crystal & space group & case & theory & result \\
\hline
ThCo2Si2 & I4/mmm & no spin & r²SCAN & mass density 8.74 g/cm3; crystal binding energy relative to isolated atoms 5.65 eV atom⁻¹; density of states at the Fermi energy 0.766 per eV per atom \\
Cu$_{5}$MoO$_{4}$ & #2 & - & r²SCAN & mass density 7.04 g/cm3; energy above the convex hull of competing phases 33 meV/atom; crystal binding energy relative to isolated atoms 4.60 eV atom⁻¹; density of states at the Fermi energy 0.15 per eV per atom \\
Sr$_{2}$CoSe$_{4}$ & #14 & - & r²SCAN & mass density 5.18 g/cm3; energy above the convex hull of competing phases 70 meV/atom; crystal binding energy relative to isolated atoms 4.06 eV atom⁻¹; density of states at the Fermi energy 0.17 per eV per atom \\
La$_{2}$ScNiPt$_{2}$C$_{4}$ & #123 & - & r²SCAN & mass density 8.06 g/cm3; energy above the convex hull of competing phases 395 meV/atom; crystal binding energy relative to isolated atoms 6.11 eV atom⁻¹; density of states at the Fermi energy 0.65 per eV per atom \\
NaInGe & P4/nmm & - & r²SCAN & mass density 4.63 g/cm3; energy above the convex hull of competing phases 64 meV/atom; crystal binding energy relative to isolated atoms 2.61 eV atom⁻¹; density of states at the Fermi energy 0.24 per eV per atom \\
Ge$_{2}$S$_{4}$F & #5 & - & r²SCAN+rVV10 & mass density 3.13 g/cm3; energy above the convex hull of competing phases 16 meV/atom; crystal binding energy relative to isolated atoms 3.79 eV atom⁻¹ \\
Fe$_{4}$Ni$_{2}$Pt & #65 & - & r²SCAN & mass density 10.46 g/cm3; energy above the convex hull of competing phases 20 meV/atom; crystal binding energy relative to isolated atoms 4.96 eV atom⁻¹; density of states at the Fermi energy 0.61 per eV per atom \\
In$_{2}$WO$_{5}$ & #14 & - & r²SCAN & mass density 7.34 g/cm3; crystal binding energy relative to isolated atoms 5.29 eV atom⁻¹ \\
RbPO$_{3}$ & #15 & - & r²SCAN & mass density 3.36 g/cm3; energy above the convex hull of competing phases 148 meV/atom; crystal binding energy relative to isolated atoms 4.83 eV atom⁻¹ \\
ScZr$_{3}$N$_{5}$ & #2 & - & r²SCAN+rVV10 & mass density 5.50 g/cm3; energy above the convex hull of competing phases 27 meV/atom; crystal binding energy relative to isolated atoms 7.06 eV atom⁻¹ \\
MgRu & #98 & - & r²SCAN & mass density 6.00 g/cm3; energy above the convex hull of competing phases 154 meV/atom; crystal binding energy relative to isolated atoms 3.96 eV atom⁻¹; density of states at the Fermi energy 0.80 per eV per atom \\
BiSeO$_{2}$ & #129 & - & r²SCAN+rVV10 & mass density 7.97 g/cm3; energy above the convex hull of competing phases 219 meV/atom; crystal binding energy relative to isolated atoms 3.59 eV atom⁻¹; density of states at the Fermi energy 0.30 per eV per atom \\
Ag$_{3}$PdGaO$_{4}$ & #11 & - & r²SCAN & mass density 7.91 g/cm3; energy above the convex hull of competing phases 27 meV/atom; crystal binding energy relative to isolated atoms 3.79 eV atom⁻¹; density of states at the Fermi energy 0.13 per eV per atom \\
MnNi$_{3}$Al$_{4}$ & #166 & - & r²SCAN & mass density 4.96 g/cm3; energy above the convex hull of competing phases 158 meV/atom; crystal binding energy relative to isolated atoms 4.37 eV atom⁻¹; density of states at the Fermi energy 0.35 per eV per atom \\
Co$_{2}$SnO$_{5}$ & #15 & NM calculation & r²SCAN+U+rVV10 & mass density 6.80 g/cm3 \\
PdIn & P213 & - & PBEsol & mass density 10.49 g/cm3; energy above the convex hull of competing phases -11 meV/atom; density of states at the Fermi energy 0.33 per eV per atom \\
AgBi$_{2}$SbO$_{6}$ & #2 & - & r²SCAN+rVV10 & mass density 8.43 g/cm3; energy above the convex hull of competing phases 23 meV/atom; crystal binding energy relative to isolated atoms 4.11 eV atom⁻¹ \\
Na2Mg3Pb2 & C2/m & - & r²SCAN & mass density 4.70 g/cm3; energy above the convex hull of competing phases 38 meV/atom; crystal binding energy relative to isolated atoms 2.04 eV atom⁻¹; density of states at the Fermi energy 0.19 per eV per atom \\
CaMgCoSnS4 & P21/m & - & r²SCAN & mass density 3.40 g/cm3; energy above the convex hull of competing phases 97 meV/atom; crystal binding energy relative to isolated atoms 4.14 eV atom⁻¹ \\
Ba$_{2}$LuO$_{3}$(O$_{2}$) & #12 & - & r²SCAN & mass density 6.73 g/cm3; energy above the convex hull of competing phases 86 meV/atom; crystal binding energy relative to isolated atoms 5.48 eV atom⁻¹; density of states at the Fermi energy 0.31 per eV per atom \\
NbVS$_{3}$ & #147 & - & r²SCAN+rVV10 & mass density 4.56 g/cm3; energy above the convex hull of competing phases 73 meV/atom; crystal binding energy relative to isolated atoms 5.49 eV atom⁻¹; density of states at the Fermi energy 0.30 per eV per atom \\
Li$_{2}$Lu$_{3}$Si$_{3}$ & #63 & - & r²SCAN & mass density 6.80 g/cm3; energy above the convex hull of competing phases 83 meV/atom; crystal binding energy relative to isolated atoms 4.37 eV atom⁻¹; density of states at the Fermi energy 0.25 per eV per atom \\
RbBeSb & #194 & - & r²SCAN & mass density 4.01 g/cm3; energy above the convex hull of competing phases 51 meV/atom; crystal binding energy relative to isolated atoms 2.70 eV atom⁻¹ \\
Zn$_{3}$GaN$_{3}$ & #11 & - & r²SCAN & mass density 6.31 g/cm3; energy above the convex hull of competing phases 26 meV/atom; crystal binding energy relative to isolated atoms 3.27 eV atom⁻¹ \\
CoMn$_{2}$S$_{3}$ & #9 & - & r²SCAN+rVV10 & mass density 3.69 g/cm3; energy above the convex hull of competing phases 19 meV/atom; crystal binding energy relative to isolated atoms 4.41 eV atom⁻¹ \\
Y$_{2}$Cr$_{2}$S$_{5}$ & #61 & - & r²SCAN+rVV10 & mass density 4.11 g/cm3 \\
GaSnO$_{2}$ & #12 & - & r²SCAN+rVV10 & mass density 6.25 g/cm3; energy above the convex hull of competing phases 58 meV/atom; crystal binding energy relative to isolated atoms 4.70 eV atom⁻¹; density of states at the Fermi energy 0.08 per eV per atom \\
Mo3CrC3 & Pca21 & - & r²SCAN & mass density 8.35 g/cm3; energy above the convex hull of competing phases 91 meV/atom; crystal binding energy relative to isolated atoms 6.22 eV atom⁻¹; density of states at the Fermi energy 0.42 per eV per atom \\
Ru$_{2}$VO$_{4}$F$_{2}$ & #58 & - & r²SCAN+U & mass density 5.97 g/cm3; energy above the convex hull of competing phases 79 meV/atom; density of states at the Fermi energy 0.23 per eV per atom \\
NaAg$_{2}$Cu$_{2}$Fe$_{5}$Se$_{10}$ & #16 & - & r²SCAN & mass density 4.64 g/cm3; energy above the convex hull of competing phases 18 meV/atom; crystal binding energy relative to isolated atoms 3.59 eV atom⁻¹ \\
SrIn$_{2}$WTe$_{6}$ & #164 & - & r²SCAN & mass density 6.40 g/cm3; energy above the convex hull of competing phases 259 meV/atom; crystal binding energy relative to isolated atoms 3.24 eV atom⁻¹; density of states at the Fermi energy 0.28 per eV per atom \\
Ba$_{2}$Ge & #189 & - & r²SCAN & mass density 4.97 g/cm3; energy above the convex hull of competing phases 36 meV/atom; crystal binding energy relative to isolated atoms 3.26 eV atom⁻¹; density of states at the Fermi energy 0.02 per eV per atom \\